{"formula": "cubic Y2O3", "case": "C substitutional on Y, 24d site, 6-fold O coordination, mean distance 2.28 Å", "xc": "G₀W₀@r2SCAN + r2SCAN relaxation energies", "remark": "a charge may not be stable; the host's gap may be too narrow; not converged with the cell's size; not checked against measurements", "charge-state transition level (1-/2-) referenced to the VBM [eV]": 5.64}
{"formula": "AlN", "sg": "#186", "case": "ordered alloy with Y substituting for 1 of 2 Al atoms, wurtzite-derived AlYN2 cell in P3m1, no net charge, (0001) planes fully occupied by yttrium, shear loading along [-12-10] on (10-10), relaxed so that only the applied shear stress remains", "xc": "RPBE", "remark": "not checked against measurements; earlier instabilities weren't tested", "theoretical shear strength at the first true-stress peak [GPa]": 4.98, "γ_eng at τ_peak [%]": 14.9, "relative change in theoretical shear strength compared with the undoped material [%]": -72.3}
{"formula": "pristine Mo(110)", "case": "O atom (bonded to H and C, and to Mo of the surface) of intact adsorbed MeOH, surface concentration Γ = 0.89 nm⁻²", "xc": "PBEsol ΔSCF on r2SCAN+rVV10 geometries", "remark": "not checked against measurements; at best metastable, as a reacted form is lower", "core-level O 1s binding-energy shift (relative to O bonded to H and C in gaseous MeOH, after adding the adsorbate-free surface's work function) [eV]": -0.95}
{"formula": "amorphous InGaZnO4 of low density (5.53 g/cm³)", "case": "O atom (bonded to 1 In and 3 Zn; 3.35 Å from the defect) at an O vacancy holding two H (charge +2; as one H on metal and a hydroxyl; the missing O was bonded to 2 In and 1 Zn; nearest metals In at 2.1 Å, In at 2.1 Å, Zn at 2.6 Å, Zn at 3.6 Å and Zn at 3.6 Å)", "xc": "LAK on r2SCAN geometries", "remark": "such values missed their lab check; a learned potential made the glass; the sign means little, as η is near 1", "¹⁷O QCC (C_Q) [MHz]": -2.55}
{"formula": "amorphous In-Ga oxide (In:Ga = 1:5)", "case": "Ga atom (bonded to 4 O; 3.59 Å from the defect) at an O vacancy holding two H (charge 0; as two H on metals; the missing O was bonded to 3 Ga; nearest metals Ga at 2.0 Å, Ga at 2.0 Å, Ga at 2.5 Å, Ga at 3.2 Å and Ga at 3.6 Å)", "xc": "LAK on r2SCAN geometries", "remark": "such values missed their lab check; a learned potential made the glass", "C_Q(⁷¹Ga) [MHz]": 22.7}
{"formula": "gaseous EtNH2⁺", "case": "doublet, cation of: ethylamine", "xc": "ωB97X-D3(BJ)", "Hirshfeld fragment charge q(CH3) [e]": 0.15, "Hirshfeld fragment charge q(CH2) [e]": 0.28, "Hirshfeld fragment charge q(NH2) [e]": 0.56, "spin population (Hirshfeld) of the CH3 moiety": 0.01, "spin population (Hirshfeld) of the CH2 moiety": 0.23, "spin population (Hirshfeld) of the NH2 moiety": 0.76}
{"formula": "H-terminated Si(100)-(2×1) (one H per dimer atom)", "case": "etch step (*Si)2(*SiH)SiF + HF(g) + H2O(g) → (*Si)2SiF2 + *SiH2 + H2O(g) (HF breaking the Si-Si dimer bond, with H2O as the proton's relay; doped with As; As in place of a subsurface Si, two bonds from the site), simulation cell of 1.18 nm²", "xc": "HSE06-D3(BJ)//r2SCAN+rVV10", "remark": "a state is metallic, and so sensitive to the k-mesh; for very heavy doping, and the dopant's effect is uncertain by about 0.1 eV; its electronic state is in doubt; its k-points omit Γ, so the gap may be too wide", "theoretical thin-slab band gap including surface states after the reaction step and removal of any gaseous product [eV]": 0.06}
{"formula": "NH2/NH-terminated a-Si3N4 after NH2 → F exchange at 2.6 sites/nm² (rearranged structure)", "case": "surface area of 1.16 nm² per cell", "xc": "r2SCAN+rVV10", "remark": "one patch of a glass that a learned potential made", "average Bader charge on added F atoms coordinated to 1 Si [e]": -0.88, "average F–Si bond length of added F bonded to 1 Si [Å]": 1.596}
{"formula": "α-cristobalite SiO2(101) with 4.9 single silanols per nm²", "case": "Hf atom (in Cl3GaHHfO2; bonded to O and 3 Cl, and to O of the surface) of the adsorbed product of the step Ga-O-H* + HfCl4 → Ga-O-HfCl3* + HCl (earlier: GaMe3 binds at O-H and loses Me as CH4, then H2O replaces the grafted group's Me with OH, releasing CH4 (twice)), coverage 0.61 per nm²", "xc": "r2SCAN ΔSCF on r2SCAN+rVV10 geometries", "remark": "its lab check passed, but had no case like this; its calibration, in a metal, may not carry over; the product may have lower forms; less sure for a transition metal in a compound", "Hf 4f7/2 binding energy (referenced to the vacuum level of the adsorbate-free surface, calibrated to one measured line) [eV]": 22.63}
{"formula": "C", "sg": "Fd-3m", "case": "Mn on C's site, charge +1, 2 unpaired electrons, no free-carrier scattering, 1e20 defects/cm³", "xc": "r2SCAN + T-matrix and Boltzmann transport", "remark": "this method missed its lab check on dopants that give free carriers; leaves out scattering by the defect's spin or reorientation", "average inverse relaxation time for phonon-defect scattering at 4 THz [ns⁻¹]": 1.7, "average inverse relaxation time for phonon-defect scattering at 6 THz [ns⁻¹]": 50, "average inverse relaxation time for phonon-defect scattering at 8 THz [ns⁻¹]": 390, "average inverse relaxation time for phonon-defect scattering at 12 THz [ns⁻¹]": 63, "average inverse relaxation time for phonon-defect scattering at 16 THz [ns⁻¹]": 130, "average inverse relaxation time for phonon-defect scattering at 24 THz [ns⁻¹]": 110}
{"formula": "*COOH → *CO2 + *H over Rh(111)", "xc": "harmonic transition-state theory on RPBE//rev-vdW-DF2", "log10 of the rate constant of the forward reaction in s⁻¹ at 200 °C": 3.9, "log10 of the rate constant of the forward reaction in s⁻¹ at 300 °C": 5.5, "log10 of the rate constant of the forward reaction in s⁻¹ at 400 °C": 6.7, "log10 of the backward rate constant in site⁻¹ s⁻¹ at 300 °C and unit coverages": -0.1}
{"formula": "S-decorated O vacancy near the interface of amorphous SiO2 on amorphous InGaZnO4 (interface model 2)", "case": "in the amorphous InGaZnO4, 0.5 Å away from interface 2", "xc": "HISS", "remark": "one site in one model; not checked against measurements", "dissociation energy for release of a free S atom, defect charge q = +1 in both initial and final states [eV]": 3.17, "dissociation energy for release of a free S atom, defect charge q = 0 in both initial and final states [eV]": 4.40}
{"formula": "wurtzite AlN with Ca on 16.7% of the cation sites and Ti on 16.7% of the cation sites", "case": "stress-free, one quasi-random Al32Ca8Ti8N48 cell", "xc": "DFT (LDA)", "remark": "the same calculation in r2SCAN+rVV10 missed its lab check", "ε_∞ perpendicular to c": 5.62, "ε_∞,∥": 5.86}
{"formula": "hydroxylated (-111) surface of monoclinic HfO2 with terminal and bridging OH coverages of 2.3 and 2.3 nm⁻², respectively", "case": "reaction Hf(NMe2)4 → HfC6H18N3* + C2H6N(H)* (in which the surface's O-H bond parts, with what it took from the surface in brackets; Hf(NMe2)4 = tetrakis(dimethylamido)hafnium), A = 1.31 nm² per cell", "xc": "r2SCAN+rVV10", "remark": "this method missed its lab check on barriers", "energy barrier with respect to the adsorbed state [eV]": 1.15, "apparent activation energy relative to the separated reactants [eV]": -1.97}
{"formula": "vacuum-separated Hf0.5Zr0.5O2 (-111) slab containing 6 cation layers and constructed from the monoclinic structure (space group P21/c)", "case": "Hf and Zr in alternate planes, bare, doped with 2 Y for Hf and 1 O vacancy per 44 Å² cell, dopants in the second cation layer", "xc": "LDA on r2SCAN+rVV10 geometries", "remark": "the same calculation in r2SCAN+rVV10 missed its lab check; includes a move of the O vacancy to the surface", "yttrium segregation energy with respect to the slab center (negative values favor segregation) [eV per Y]": -0.587}
{"formula": "Zn interstitial in hydrogenated amorphous silicon carbonitride (a-SiCN:H, 39 at.% H)", "case": "charge q = +2, E_F − E_VBM = E_g/2, mean of the per-cell minimum-energy sites", "xc": "DD-PBE0 on r2SCAN geometries", "remark": "not checked against measurements; the glass is a bond-switching model; the glass settled further in some cells", "dissolution energy with respect to a free Zn atom [eV]": 1.58}